At the r2SCAN+rVV10//rev-vdW-DF2 level, the reaction Rh(EtCp)(chd)* + O* → Rh(cyclo[C(CHCH3)CHCHCHCH])(chd)* + OH* on Rh(211) precovered with 7.9 O per nm² (1.78 nm² cell, chd: 1,3-cyclohexadiene) (remark: the same calculation in rev-vdW-DF2 missed its lab check on clean surfaces' barriers; the layer rearranges into a higher form than its reference, and a lower one may exist; an adsorbate's ring lies on the surface, and has nearly left its metal; the slab's lower magnetic state isn't used) shows an activation barrier from the separately adsorbed reactants of 1.41 eV. According to RPBE//rev-vdW-DF2, the reaction HI* + O* → OH* + I* on Si-terminated ZrSi2(021) (axes c < a < b) has an activation barrier from the separately adsorbed reactants of 0.21 eV. According to r2SCAN+rVV10//rev-vdW-DF2, the reaction Mo(CH2CHCH2)Cp(CO)2* + H* → MoCp(CO)2* + CH3CHCH2* on Mo(321) (remark: the same calculation in rev-vdW-DF2 missed its lab check; an adsorbate's ring lies on the surface, and has nearly left its metal; the saddle is only one stage's, and another may be higher; the barrier may be far too high, as the path may not begin at the reactant's lowest pose; DFT didn't follow the whole path) has an activation barrier from the separately adsorbed reactants of 1.56 eV. At the rev-vdW-DF2 level, the reaction between adsorbed Al(CH₃CH(CH₂)CH₃)3F and adsorbed RuF₄ that produces adsorbed Al(CH₃CH(CH₂)CH₃)2F and adsorbed Ru(CH₃CH(CH₂)CH₃)F₄ on RuAl(110) terminated by aluminum and ruthenium (remark: this method missed its lab check; the barrier may be too low, as DFT didn't follow the whole path) shows an activation barrier from the separately adsorbed reactants of 0.96 eV. At the rev-vdW-DF2 level, the reaction MoCp2* + H* → Mo(Cp)* + CpH* on Si-terminated hexagonal MoSi2(10-11) (remark: this method missed its lab check; the surface itself rearranges; the path may rise further; only an estimate, as no saddle converged) shows an activation barrier from the separately adsorbed reactants of 1.48 eV. According to RPBE//rev-vdW-DF2, the reaction Ti(CH₃)Cl₃* + SiI₃* → Ti(CH₃)Cl₂* + SiClI₃* on the Si/Ti-terminated Ti₅Si₃(0001) surface (remark: the program warned about an electronic state; only an estimate, as no saddle converged) has an activation barrier from the separately adsorbed reactants of 2.01 eV. According to rev-vdW-DF2, the reaction of adsorbed HI with adsorbed O to give adsorbed OH and adsorbed I on the (110) surface of CoSi₂ terminated by both Co and Si (remark: this method missed its lab check; a lower minimum lies just before the saddle; the top lies below the separated reactants or products) has an activation barrier from the separately adsorbed reactants of -0.12 eV. At the rev-vdW-DF2 level, the reaction Hf(MeCp)2(NH2)* + H* → Hf(MeCp)(NH2)* + MeCpH* on Hf/N-terminated HfN(100) (MeCpH: 1-methylcyclopentadiene) (remark: this method missed its lab check; the saddle is only one stage's, and another may be higher; DFT didn't follow the whole path) shows an activation barrier from the separately adsorbed reactants of 1.24 eV.